{"formula": "CrRh5Pt2", "sg": "I4/mmm", "xc": "r2SCAN", "PDOS(EF) of chromium 3d orbitals per eV per atom of Cr": 0.72, "PDOS(EF) of rhodium 4d orbitals per eV per atom of Rh": 0.99, "PDOS(EF) of platinum 5d orbitals per eV per atom of Pt": 0.69}
{"formula": "monoclinic C38H32As2", "sg": "No. 5", "xc": "r²SCAN+rVV10", "zz component of the As electric-field-gradient tensor in its principal axis system [×10²¹ V/m²]": -25.4, "η of the EFG at As": 0.03, "magnitude of the As quadrupole coupling constant [MHz]": 191, "highest zero-field quadrupole resonance frequency of the As nuclei [MHz]": 95.5}
{"formula": "Rb2Sb4O11", "sg": "C2/m", "xc": "r2SCAN", "average Bader charge of Rb [e]": 0.90, "average Bader charge of Sb [e]": 3.08, "average Bader charge of O [e]": -1.28}
{"formula": "trigonal Ac2SeSF2", "sg": "No. 164", "xc": "r2SCAN", "number of 3p electrons per sulfur atom in filled states": 4.6, "normalized first moment of the occupied S 3p projected density of states about the VBM [eV]": -1.26, "number of 2p electrons per fluorine atom in filled states": 5.4, "normalized first moment of the occupied F 2p projected density of states about the VBM [eV]": -4.96}
{"formula": "orthorhombic Ti4ZnBi", "sg": "No. 65", "xc": "r2SCAN", "real relative permittivity (n² − k²) at 633 nm": 5.0, "imaginary part of the relative permittivity at 633 nm": 21}
{"formula": "monoclinic K3ScNp2Te6", "sg": "No. 12", "xc": "r²SCAN+rVV10", "⟨V_Bader⟩(K) [Å^3]": 22.3, "⟨V_Bader⟩(Sc) [Å^3]": 12.4, "⟨V_Bader⟩(Np) [Å^3]": 23.9, "⟨V_Bader⟩(Te) [Å^3]": 49.3}
{"formula": "Y2MgS4", "sg": "Cmc21", "xc": "r2SCAN", "C11 [GPa]": 161, "C12 [GPa]": 40.6, "C13 [GPa]": 40.5, "C22 [GPa]": 117, "C23 [GPa]": 55.6, "C33 [GPa]": 127}
{"formula": "cubic Y3Fe4Si4", "sg": "No. 217", "xc": "r2SCAN", "magnetic moment per atom [μ_B/atom]": 0.0}
{"formula": "triclinic C7H14N4O5S", "sg": "No. 1", "xc": "r²SCAN+rVV10", "minimum H–O interatomic distance [angstrom]": 0.98, "minimum H–N interatomic distance [angstrom]": 1.02, "minimum C–H interatomic distance [angstrom]": 1.09, "minimum C–N interatomic distance [angstrom]": 1.30, "minimum C–S interatomic distance [angstrom]": 1.67}
{"formula": "β-MnTe2O5", "xc": "r²SCAN+U", "shear modulus [GPa]": 28.7, "Young's modulus [GPa]": 74.2, "Poisson's coefficient ν": 0.29, "density ρ [g/cc]": 5.21, "bulk modulus [GPa]": 59.3, "universal anisotropy index A^U": 0.61}
{"formula": "orthorhombic Cu2MgO4", "sg": "No. 74", "xc": "r2SCAN", "⟨V_Bader⟩(Cu) [Å^3]": 8.6, "⟨V_Bader⟩(Mg) [Å^3]": 4.3, "⟨V_Bader⟩(O) [Å^3]": 11.9}
{"formula": "trigonal InAlIrO6", "sg": "No. 163", "xc": "r2SCAN", "effective mass of electrons [m0]": 3.30}
{"formula": "rhombohedral Na3Sr3TcO8", "sg": "No. 166", "xc": "r2SCAN", "atomic volume [Å^3/atom]": 16}
{"formula": "Cs2Na2ZnAs2", "sg": "R-3m", "xc": "r²SCAN+rVV10", "effective mass of electrons [m0]": 0.27}
{"formula": "Ag2Al2TeSe3", "sg": "C2", "xc": "r²SCAN+rVV10", "first-order pressure coefficient of the electronic gap [meV/GPa]": 50.2, "calculated band gap volume deformation potential [eV]": -2.90, "calculated direct-gap volume deformation potential aV [eV]": -2.90, "bulk modulus [GPa]": 57.7}
{"formula": "orthorhombic Hf4NiN2", "sg": "No. 63", "xc": "r2SCAN", "interband ε2 at 3 eV": 13, "interband ε2 at 5 eV": 7.5}
{"formula": "orthorhombic RbSn3As3", "sg": "No. 62", "xc": "r²SCAN+rVV10", "zz component of the Rb electric-field-gradient tensor in its principal axis system [×10²¹ V/m²]": -2.45, "η of the EFG at Rb": 0.34, "magnitude of the Rb quadrupole coupling constant [MHz]": 7.92, "highest zero-field quadrupole resonance frequency of the Rb nuclei [MHz]": 4.04}
{"formula": "monoclinic Nb4Mo2Ga3C3", "sg": "No. 15", "xc": "r2SCAN", "bulk resistivity times mean free path along the axis where the product is largest [×10⁻¹⁶ Ω m²]": 36.0}
{"formula": "tetragonal AgSn2", "sg": "No. 140", "xc": "r2SCAN", "interband ε2 at 3 eV": 12, "interband ε2 at 5 eV": 3.0}
{"formula": "Bi2ScS4Br", "sg": "C2/m", "xc": "r²SCAN+rVV10", "in-plane effective electron mass m*e,∥ [m0]": 0.62, "electron effective mass mn* (density of states) [m0]": 1.2, "effective density of states in the conduction band at 300 K [cm⁻³]": 3.4e+19, "energy difference between the first and second conduction bands [eV]": 0.01, "effective mass (holes) [m0]": 0.86, "hole mass mh along the layers [m0]": 0.69}
{"formula": "hexagonal Zr3NiPd2Zn3", "sg": "No. 189", "xc": "r2SCAN", "number of 4d electrons per zirconium atom in filled states": 3.2, "centroid of the occupied Zr 4d PDOS (EF = 0) [eV]": -2.24, "number of 3d electrons per nickel atom in filled states": 9.0, "centroid of the occupied Ni 3d PDOS (EF = 0) [eV]": -1.91, "number of 4d electrons per palladium atom in filled states": 9.2, "centroid of the occupied Pd 4d PDOS (EF = 0) [eV]": -4.09}
{"formula": "triclinic C15H18N2O5", "sg": "No. 2", "xc": "r²SCAN+rVV10 shifted to the HSE06 gap", "a-axis refractive index at 589 nm": 1.56, "RI at 589 nm (vibration direction 58° from b)": 1.89, "principal refractive index at 589 nm (axis inclined 32° to c)": 2.39}
{"formula": "Ti3PdC", "sg": "I4/mcm", "xc": "r2SCAN", "density ρ [g/cc]": 6.13}
{"formula": "monoclinic Ag2Au2Zn3", "sg": "No. 12", "xc": "r2SCAN", "C46 [GPa]": -2.1}
{"formula": "orthorhombic BaSrMgP2", "sg": "No. 36", "xc": "r²SCAN+rVV10", "incompressibility [GPa]": 42}
{"formula": "monoclinic MnTiTe4", "sg": "No. 10", "xc": "r²SCAN+rVV10", "magnetisation μ0M [T]": 0.23, "spin polarization at the Fermi level [%]": 62}
{"formula": "orthorhombic lead zirconate", "sg": "No. 32", "xc": "r2SCAN", "zz component of the Pb electric-field-gradient tensor in its principal axis system [×10²¹ V/m²]": -32.0, "η of the EFG at Pb": 0.25, "zz component of the Zr electric-field-gradient tensor in its principal axis system [×10²¹ V/m²]": 3.67, "η of the EFG at Zr": 0.52, "magnitude of the Zr quadrupole coupling constant [MHz]": 15.6, "highest zero-field quadrupole resonance frequency of the Zr nuclei [MHz]": 4.47}
{"formula": "tetragonal ordered Li2Se0.5S0.5", "sg": "No. 123", "xc": "r²SCAN shifted to the HSE06 gap", "n∞": 1.98, "high-frequency dielectric constant ε∞": 3.93, "real refractive index (589 nm)": 2.04, "long-wavelength refractive-index anisotropy": 0.004, "Δn(589 nm)": 0.004, "Abbe number": 24}
{"formula": "orthorhombic Ca5Al2Bi6", "sg": "No. 55", "xc": "r²SCAN+rVV10", "electronic DOS at the Fermi energy [per eV per atom]": 0.18}
{"formula": "Sr2Au3", "sg": "Immm", "xc": "r2SCAN", "C44 [GPa]": 19.1, "C55 [GPa]": 24.3, "C66 [GPa]": 22.0}
{"formula": "Na2Sr2USe6", "sg": "C2/m", "xc": "r²SCAN+rVV10", "calculated spin-orbit-corrected direct band-gap energy [eV]": 0.72}
{"formula": "orthorhombic ZnGaAlO4", "sg": "No. 74", "xc": "r2SCAN", "number of 3d electrons per zinc atom in filled states": 9.9, "normalized first moment of the occupied Zn 3d projected density of states about the VBM [eV]": -3.79, "number of 4s electrons per gallium atom in filled states": 0.5, "normalized first moment of the occupied Ga 4s projected density of states about the VBM [eV]": -5.49, "number of 4p electrons per gallium atom in filled states": 0.7, "normalized first moment of the occupied Ga 4p projected density of states about the VBM [eV]": -3.54}